Simulation summary

## BaSn(AsO4)2 [C2/m, No. 12]
DFT (r2SCAN) results
strongest infrared line: 773 cm-1
strongest infrared line's intensity: 1721 km/mol
total infrared intensity: 6887 km/mol
highest polar longitudinal frequency: 950 cm-1

## BaAg2GeSe3S [P1, No. 1], conduction electrons
r2SCAN with spin–orbit coupling results
remark: The undoped crystal's own electrons and holes change the coefficient by 10 μV/K or more up to 10¹⁹ per cm³ at 900 K, and the second set's often at heavier doping and lower temperature too. Those values hang on the gap, and on giving electrons and holes the same relaxation time. r2SCAN usually makes a gap too narrow. HSE06 gives these bands a gap of 1.13 eV
Seebeck coefficient at 900 K (doping 1e+18 per cm³): -219 μV/K
Seebeck coefficient at 900 K (doping 1e+19 per cm³): -371 μV/K
Seebeck coefficient at 900 K (doping 1e+20 per cm³): -198 μV/K
Seebeck coefficient at 900 K (doping 1e+21 per cm³): -80 μV/K

## BaNiNpO6 [C2, No. 5], temperature: 600 K
r2SCAN+U results
lattice thermal conductivity (a): 1.7 W/(m K)
lattice thermal conductivity (b): 1.8 W/(m K)
lattice thermal conductivity (c): 1.3 W/(m K)

## Sm3BeCrS7 [P6_3, No. 173]
DFT (r2SCAN) results
isochoric specific heat at 298 K: 0.361 J/(g K)

## witherite (barium carbonate)
DFT (r2SCAN) results
mean on site force constant (Ba): 103 N/m
mean on site force constant (C): 875 N/m
mean on site force constant (O): 366 N/m

## corundum-type Mg4Ta2O9
DFT (r2SCAN) results
mean phonon frequency (Mg): 322 cm-1
mean phonon frequency (Ta): 184 cm-1
mean phonon frequency (O): 468 cm-1

## NaYP2O7 (sodium yttrium pyrophosphate) [P2_1, No. 4]
DFT (r2SCAN) results
remark: signs depend on the cell's orientation
piezoelectric strain coefficient (d34): 0.2 pC/N
piezoelectric strain coefficient (d36): 3.3 pC/N

## Sr5P4 [Cmce, No. 64]
r2SCAN+rVV10 results
remark: without LO-TO splitting
top optical phonon: 376 cm-1

## Cd2SnGeAs4 [I-4]
r2SCAN+rVV10 results
mean phonon frequency (Cd): 100 cm-1
mean phonon frequency (Sn): 134 cm-1
mean phonon frequency (Ge): 186 cm-1
mean phonon frequency (As): 171 cm-1

## Mg4Te3S [Pmn21], at 300 K
r2SCAN+rVV10 results
lattice thermal conductivity (a): 6.5 W/(m K)
lattice thermal conductivity (b): 5.9 W/(m K)
lattice thermal conductivity (c): 7.4 W/(m K)

## Rb2MgTe2 [Ibam, No. 72], temperature: 300 K
r2SCAN+rVV10 results
median speed (heat carriers along the best direction): 1.1 km/s
median lifetime (heat carriers along the best direction): 6.1 ps

## Tl3SbS3 [R3m]
r2SCAN+rVV10 results
energy of formation: -0.43 eV/atom